Calculated properties

Within HSE06+D3(BJ), 2H-tin disulfide (space group P-3m1) is found to have a computed lowest direct band-gap energy E<sub>dir</sub> of 2.889 eV. As measured, it has a smallest direct gap of 2.88 eV (CdI2 type (C6), direct transition, optical absorption).

Pb<sub>3</sub>SiO<sub>8</sub> (space group Immm) was studied in r2SCAN+rVV10, where its ΔH<sub>f</sub> equals -1.38 eV per atom.

Within PBE0, AlGaInAs<sub>3</sub> (space group Cc) (constrained to the InGaAlP<sub>3</sub> lattice) is found to have a computed electronic band gap of 2.56 eV.

Within PET-MAD-S 1.6 (machine-learned potential), AgRbSe (space group P4/nmm) is found to have a B<sub>0</sub> of 27 GPa.

Within r²SCAN, Al<sub>3</sub>P<sub>2</sub>As (space group I-4m2) (at 2 GPa) (remark: doubtful: differences from other cells or methods may come from unequal k-meshes, smearings or other settings) is found to have a minimum optical phonon frequency ω<sub>min</sub> at the Γ point (imaginary modes negative) of 112.6 cm⁻¹.

Within r²SCAN, Ca4ZnO5 (space group I4) (+3.6% shear strain between [001] and [110]) (remark: without LO-TO splitting) is found to have a highest Γ-point phonon frequency of 453 cm⁻¹.

Within PBEsol, zinc sulfide (ZnS) (space group P3m1) is found to have a minimum optical phonon frequency ω<sub>min</sub> at the Γ point (imaginary modes negative) of 27.40 cm⁻¹, a ⟨ε<sub>∞</sub>⟩ of 6.083, a directionally averaged long-wavelength refractive index of 2.466 and a birefringence (n<sub>e</sub> − n<sub>o</sub>) of 0.004. In the lab, ZnS (phase not stated) shows an electronic permittivity of 5.07 (300 K) and a refractive index of 2.35 (at 589 nm, 293 K). In the lab, ZnS (wurtzite, P63mc) shows a size of the birefringence of 0.004 (single crystal, at 1400 nm).

AgAuTe2 (space group C2/m) was studied in PBEsol (remark: without LO-TO splitting), where its highest Γ-point phonon frequency equals 178 cm⁻¹.

Within PET-OMat-S (machine-learned potential), Au6SnSb (space group Fm-3m) is found to have a volume of 19.8 A^3/atom.

Within rev-vdW-DF2, HfCaNa<sub>2</sub>Te<sub>4</sub> (space group P2/m) (at 8 GPa) is found to have a computed electronic band gap of 0.00 eV.

Within r²SCAN, LaFrS<sub>2</sub> (space group P6<sub>3</sub>/mmc) is found to have a conduction-band effective mass of 0.60 m₀.

Within vdW-DF2, Al<sub>2</sub>AgNi (space group R3m) is found to have a computed electronic band gap of 0.00 eV.

Within r²SCAN, AlNiIrTa (space group R3m) is found to have an average DOS within approximately ±0.4 eV of the Fermi level of 0.652 states/eV per atom and a highest zone-center phonon frequency of the computed cell of 321.8 cm⁻¹.

Within PET-OMAD-S (machine-learned potential), In<sub>4</sub>Ga<sub>2</sub>N<sub>3</sub>As<sub>3</sub> (space group Pmm2) (remark: without LO-TO splitting) is found to have a highest Γ-point phonon frequency of 475 cm⁻¹.

La<sub>3</sub>H<sub>2</sub>FCl<sub>6</sub> (space group Cm) was studied in vdW-DF2, where its ΔH<sub>f</sub> equals -2.50 eV per atom.

Within HSE06, AgHg2GaTe4 (space group I-42m) is found to have a volume of 33.1 A^3/atom.